formula, case, method, remark, result
gas-phase insertion Si(CH3)3(N(CH3)2) + SiHCl → CH3N(CH3)Si(CH3)2SiHClCH3, -, r²SCAN-D4//ωB97X-D3(BJ), -, ΔrH(298 K) -207.1 kJ mol⁻¹
ligand exchange Ti(CH3CH(CH3)O)4 + SiH2Cl2 → Ti(CH3CH(CH3)O)3Cl + SiH2ClOCH(CH3)2 in the gas phase, -, ωB97M-V//ωB97X-D3(BJ), not checked against measurements, ΔrH(298 K) -44.8 kJ mol⁻¹; ΔG of reaction at 100 °C and 1 bar -49.8 kJ mol⁻¹; ΔG of reaction at 200 °C and 1 bar -51.2 kJ mol⁻¹; ΔG of reaction at 300 °C and 1 bar -52.5 kJ mol⁻¹; ΔG of reaction at 400 °C and 1 bar -53.9 kJ mol⁻¹
the gas-phase protolysis VOCl3 + CH3OH → VO(CH3O)Cl2 + HCl, -, ωB97M-V//ωB97X-D3(BJ), this method missed its lab check on transition metals' reaction enthalpies, ΔrH(298 K) -25.1 kJ mol⁻¹; ΔG of reaction at 100 °C and 1 bar -20.6 kJ mol⁻¹; ΔG of reaction at 200 °C and 1 bar -19.1 kJ mol⁻¹; ΔG of reaction at 300 °C and 1 bar -17.6 kJ mol⁻¹; ΔG of reaction at 400 °C and 1 bar -16.3 kJ mol⁻¹
the gas-phase insertion Si(CH3)4 + SiF2 → CH3Si(CH3)2SiF2CH3, -, PBE0-D3(BJ)//ωB97X-D3(BJ), -, ΔrH(298 K) -150.6 kJ mol⁻¹
gas-phase oxygen transfer Rh(acac)(cod) + N2O → RhO(acac)(cod) + N2, "acac: acetylacetonate, cod: 1,5-cyclooctadiene", ωB97M-V//ωB97X-D3(BJ), this method missed its lab check on transition metals' reaction enthalpies, ΔrH(298 K) 23.1 kJ mol⁻¹; ΔG of reaction at 100 °C and 1 bar 10.3 kJ mol⁻¹; ΔG of reaction at 200 °C and 1 bar 7.2 kJ mol⁻¹; ΔG of reaction at 300 °C and 1 bar 4.0 kJ mol⁻¹; ΔG of reaction at 400 °C and 1 bar 0.8 kJ mol⁻¹
the gas-phase ligand exchange Ta((CH3)3CN)(N(CH3)2)3 + Al(CH3)3 → Ta((CH3)3CN)(N(CH3)2)2(CH3) + Al(N(CH3)2)(CH3)2, -, ωB97M-V//ωB97X-D3(BJ), not checked against measurements, ΔrH(298 K) -2.0 kJ mol⁻¹; ΔG of reaction at 100 °C and 1 bar -6.1 kJ mol⁻¹; ΔG of reaction at 200 °C and 1 bar -7.8 kJ mol⁻¹; ΔG of reaction at 300 °C and 1 bar -9.7 kJ mol⁻¹; ΔG of reaction at 400 °C and 1 bar -11.6 kJ mol⁻¹
protonolysis reaction Si(CH3)2(NH2)2(g) + NH3(g) → Si(CH3)(NH2)3(g) + CH4(g), -, ωB97M-V//ωB97X-D3(BJ), -, ΔrH(298 K) -69.6 kJ mol⁻¹; ΔG of reaction at 100 °C and 1 bar -64.5 kJ mol⁻¹; ΔG of reaction at 200 °C and 1 bar -63.0 kJ mol⁻¹; ΔG of reaction at 300 °C and 1 bar -61.6 kJ mol⁻¹; ΔG of reaction at 400 °C and 1 bar -60.1 kJ mol⁻¹
the gas-phase protolysis Mo(NH2)F5 + NH3 → Mo(NH2)2F4 + HF, -, r²SCAN-D4//ωB97X-D3(BJ), the same calculation in ωB97M-V missed its lab check on transition metals' reaction enthalpies, ΔrH(298 K) 36.1 kJ mol⁻¹
the gas-phase protolysis SiH(N(CH3)2)3 + HI → SiI(N(CH3)2)3 + H2, -, PBE0-D3(BJ)//ωB97X-D3(BJ), -, ΔrH(298 K) -93.9 kJ mol⁻¹
formation of Rh(CO)4 and OH from RhH(CO)4 and a free O atom via gas-phase abstraction, -, CCSD(T)//ωB97X-D3(BJ), the same calculation in ωB97M-V missed its lab check on transition metals' reaction enthalpies, ΔrH(298 K) -132.3 kJ mol⁻¹
isolated-molecule (gas-phase) reaction Ta(N(CH3)2)5 + HCOOH → Ta(N(CH3)2)4(HCOO) + HN(CH3)2, -, PBE0-D3(BJ)//ωB97X-D3(BJ), the same calculation in ωB97M-V missed its lab check on transition metals' reaction enthalpies, ΔrH(298 K) -92.0 kJ mol⁻¹
the gas-phase ligand exchange ScCp2Cl + AlH3 → ScHCpCl + AlH2Cp, -, ωB97M-V//ωB97X-D3(BJ), not checked against measurements, ΔrH(298 K) 131.0 kJ mol⁻¹; ΔG of reaction at 100 °C and 1 bar 115.8 kJ mol⁻¹; ΔG of reaction at 200 °C and 1 bar 111.7 kJ mol⁻¹; ΔG of reaction at 300 °C and 1 bar 107.6 kJ mol⁻¹; ΔG of reaction at 400 °C and 1 bar 103.4 kJ mol⁻¹
protonolysis reaction Ni(CH3O)Cl(g) + CH3OH(g) → Ni(CH3O)2(g) + HCl(g), -, PBE0-D3(BJ)//ωB97X-D3(BJ), the same calculation in ωB97M-V missed its lab check on transition metals' reaction enthalpies, ΔrH(298 K) 73.1 kJ mol⁻¹
the gas-phase protolysis MoHCp(CO)3 + HCl → MoCpCl(CO)3 + H2, -, r²SCAN-D4//ωB97X-D3(BJ), the same calculation in ωB97M-V missed its lab check on transition metals' reaction enthalpies, ΔrH(298 K) -24.5 kJ mol⁻¹
gas-phase silylation MoCp2Cl2 + SiH4 → Mo(SiH3)Cp2Cl + HCl, -, ωB97M-V//ωB97X-D3(BJ), not checked against measurements, ΔrH(298 K) 12.9 kJ mol⁻¹; ΔG of reaction at 100 °C and 1 bar 20.2 kJ mol⁻¹; ΔG of reaction at 200 °C and 1 bar 22.0 kJ mol⁻¹; ΔG of reaction at 300 °C and 1 bar 23.7 kJ mol⁻¹; ΔG of reaction at 400 °C and 1 bar 25.3 kJ mol⁻¹
the gas-phase ligand exchange SiH2I2 + SiH2I2 → SiHI3 + SiH3I, -, ωB97M-V//ωB97X-D3(BJ), not checked against measurements, ΔrH(298 K) 1.1 kJ mol⁻¹; ΔG of reaction at 100 °C and 1 bar 5.2 kJ mol⁻¹; ΔG of reaction at 200 °C and 1 bar 6.5 kJ mol⁻¹; ΔG of reaction at 300 °C and 1 bar 7.8 kJ mol⁻¹; ΔG of reaction at 400 °C and 1 bar 9.2 kJ mol⁻¹
protonolysis reaction MoO(OH)Cl3(g) + H2O(g) → MoO(OH)2Cl2(g) + HCl(g), -, PW6B95-D3(BJ)//ωB97X-D3(BJ), the same calculation in ωB97M-V missed its lab check on transition metals' reaction enthalpies, ΔrH(298 K) -1.3 kJ mol⁻¹
"Ir(acac)(cod) + CH3OH → IrH(CH3O)(acac)(cod) (oxidative addition, gas phase)", "acac: acetylacetonate, cod: 1,5-cyclooctadiene", r²SCAN-D4//ωB97X-D3(BJ), "the same calculation in ωB97M-V missed its lab check on transition metals' reaction enthalpies; a species has a lower, rearranged form", ΔrH(298 K) 14.9 kJ mol⁻¹
ligand-exchange pathway from HfCl4 + BBr3 to HfBrCl3 + BBr2Cl in the gas phase, -, ωB97M-V//ωB97X-D3(BJ), not checked against measurements, ΔrH(298 K) -9.6 kJ mol⁻¹; ΔG of reaction at 100 °C and 1 bar -16.3 kJ mol⁻¹; ΔG of reaction at 200 °C and 1 bar -18.0 kJ mol⁻¹; ΔG of reaction at 300 °C and 1 bar -19.6 kJ mol⁻¹; ΔG of reaction at 400 °C and 1 bar -21.1 kJ mol⁻¹
protonolysis reaction Ru(NH2)F4(g) + NH3(g) → Ru(NH2)2F3(g) + HF(g), -, CCSD(T)//ωB97X-D3(BJ), the same calculation in ωB97M-V missed its lab check on transition metals' reaction enthalpies, ΔrH(298 K) -70.4 kJ mol⁻¹
the gas-phase abstraction CuI + SiCl3 → Cu + SiCl3I, -, PW6B95-D3(BJ)//ωB97X-D3(BJ), the same calculation in ωB97M-V missed its lab check on transition metals' reaction enthalpies, ΔrH(298 K) -31.4 kJ mol⁻¹
ligand-exchange pathway from B(CH2CH3)2(CH3) + Zn(C2H5)2 to B(CH2CH3)3 + Zn(C2H5)(CH3) in the gas phase, -, CCSD(T)//ωB97X-D3(BJ), not checked against measurements, ΔrH(298 K) -10.4 kJ mol⁻¹
protonolysis reaction SiHCl3(g) + CH3CH2OH(g) → SiCl3OCH2CH3(g) + H2(g), -, ωB97M-V//ωB97X-D3(BJ), -, ΔrH(298 K) -108.5 kJ mol⁻¹; ΔG of reaction at 100 °C and 1 bar -90.9 kJ mol⁻¹; ΔG of reaction at 200 °C and 1 bar -85.8 kJ mol⁻¹; ΔG of reaction at 300 °C and 1 bar -80.9 kJ mol⁻¹; ΔG of reaction at 400 °C and 1 bar -76.0 kJ mol⁻¹
the gas-phase protolysis YCp3 + HCl → YCp2Cl + CpH, -, r²SCAN-D4//ωB97X-D3(BJ), the same calculation in ωB97M-V missed its lab check on transition metals' reaction enthalpies, ΔrH(298 K) -50.2 kJ mol⁻¹
gas-phase insertion reaction of SiHCl with HfCl4 giving Hf(SiHCl2)Cl3, -, r²SCAN-D4//ωB97X-D3(BJ), the same calculation in ωB97M-V missed its lab check on transition metals' reaction enthalpies; the bond is only partly broken in the product, ΔrH(298 K) -101.0 kJ mol⁻¹
the gas-phase ligand exchange MoH(O)2F + SiH4 → MoH2(O)2 + SiH3F, -, PW6B95-D3(BJ)//ωB97X-D3(BJ), not checked against measurements, ΔrH(298 K) 28.7 kJ mol⁻¹
gas-phase reaction CH3CH2N(CH3)CH3 → HN(CH3)2 + C2H4, -, RPBE//PBE0-D3(BJ), not checked against measurements, ΔrH(298 K) 55.0 kJ mol⁻¹
the gas-phase ligand exchange ZrHCl3 + BH3 → ZrH2Cl2 + BH2Cl, -, CCSD(T)//ωB97X-D3(BJ), not checked against measurements, ΔrH(298 K) 118.4 kJ mol⁻¹
gas-phase abstraction reaction Al(CH3CH(CH3)O)(CH3)2 + NH2 → Al(CH3C(CH3)O)(CH3)2 + NH3, -, r²SCAN-D4//ωB97X-D3(BJ), -, ΔrH(298 K) -67.2 kJ mol⁻¹
protonolysis reaction MoCl4(g) + CH3SH(g) → Mo(CH3S)Cl3(g) + HCl(g), -, CCSD(T)//ωB97X-D3(BJ), the same calculation in ωB97M-V missed its lab check on transition metals' reaction enthalpies, ΔrH(298 K) 6.1 kJ mol⁻¹
"ZrCl4 + Si2Cl6 → Zr(SiCl3)Cl3 + SiCl4 (silylation, gas phase)", -, ωB97M-V//ωB97X-D3(BJ), not checked against measurements; an atom bridges the metal and another atom in the product, ΔrH(298 K) 93.2 kJ mol⁻¹; ΔG of reaction at 100 °C and 1 bar 88.8 kJ mol⁻¹; ΔG of reaction at 200 °C and 1 bar 87.4 kJ mol⁻¹; ΔG of reaction at 300 °C and 1 bar 86.0 kJ mol⁻¹; ΔG of reaction at 400 °C and 1 bar 84.4 kJ mol⁻¹
the gas-phase protolysis Pt(CH3)(cod)(OH) + H2O → Pt(cod)(OH)2 + CH4, "cod: 1,5-cyclooctadiene", PW6B95-D3(BJ)//ωB97X-D3(BJ), the same calculation in ωB97M-V missed its lab check on transition metals' reaction enthalpies, ΔrH(298 K) -13.3 kJ mol⁻¹